RbK₃In₂Cl₆ (space group C2/m, #12) was studied in r2SCAN + spin-orbit coupling, where its spin splitting of the valence band equals 0.00 meV, its α (VB spin splitting) equals 0.00 eV Å, its spin splitting of the conduction band equals 0.00 meV and its spin-splitting coefficient α for conduction electrons equals 0.00 eV Å.
Within r2SCAN + spin-orbit coupling, Rb3Ca2I2Cl5 (space group I4/mmm) is found to have a spin splitting of the valence band of 0.00 meV, an α (VB spin splitting) of 0.00 eV Å, a spin splitting of the conduction band of 0.00 meV and a spin-splitting coefficient α for conduction electrons of 0.00 eV Å.
Within r2SCAN + spin-orbit coupling, benzonitrile (C₇H₅N) (space group Pc, #7) is found to have a spin splitting of the valence band of 0.00 meV and a spin splitting of the conduction band of 0.00 meV.
Within r2SCAN + spin-orbit coupling, Be₂(AsO₄)(OH)·2H₂O (space group P2₁/c, #14) is found to have a spin splitting of the valence band of 0.00 meV, an α (VB spin splitting) of 0.00 eV Å, a spin splitting of the conduction band of 0.00 meV and a spin-splitting coefficient α for conduction electrons of 0.00 eV Å.
AuAsS₄ (space group P1̄, #2) was studied in r2SCAN + spin-orbit coupling, where its spin splitting of the valence band equals 0.00 meV, its α (VB spin splitting) equals 0.00 eV Å, its spin splitting of the conduction band equals 0.00 meV and its spin-splitting coefficient α for conduction electrons equals 0.00 eV Å.
Within r2SCAN + spin-orbit coupling, PbPaF7 (space group P21/m) is found to have a spin splitting of the valence band of 0.00 meV, an α (VB spin splitting) of 0.00 eV Å, a spin splitting of the conduction band of 0.00 meV and a spin-splitting coefficient α for conduction electrons of 0.00 eV Å.
Within r2SCAN + spin-orbit coupling, CsCdInCl₆ (space group P312, #149) is found to have a spin splitting of the valence band of 25 meV, an α (VB spin splitting) of 0.12 eV Å and a spin splitting of the conduction band of 0.00 meV.
Within r2SCAN + spin-orbit coupling, C₁₆H₈O₃ (space group P1̄, #2) is found to have a spin splitting of the valence band of 0.00 meV, an α (VB spin splitting) of 0.00 eV Å, a spin splitting of the conduction band of 0.00 meV and a spin-splitting coefficient α for conduction electrons of 0.00 eV Å.
yttrium metaphosphate (YP₃O₉) (space group P2₁/m, #11) was studied in r2SCAN + spin-orbit coupling, where its spin splitting of the valence band equals 0.00 meV, its α (VB spin splitting) equals 0.00 eV Å, its spin splitting of the conduction band equals 0.00 meV and its spin-splitting coefficient α for conduction electrons equals 0.00 eV Å.
Within r2SCAN + spin-orbit coupling, AuInF6 (space group P41212) is found to have a spin splitting of the valence band of 3 meV and a spin splitting of the conduction band of 7 meV.
K₃BiP₂S₈ (space group P2₁2₁2₁, #19) was studied in r2SCAN + spin-orbit coupling, where its spin splitting of the valence band equals 0.00 meV, its spin splitting of the conduction band equals 60 meV and its spin-splitting coefficient α for conduction electrons equals 0.21 eV Å.
Within r2SCAN + spin-orbit coupling, C₂₀H₁₄CdO₁₀ (space group P1̄, #2) is found to have a spin splitting of the valence band of 0.00 meV, an α (VB spin splitting) of 0.00 eV Å, a spin splitting of the conduction band of 0.00 meV and a spin-splitting coefficient α for conduction electrons of 0.00 eV Å.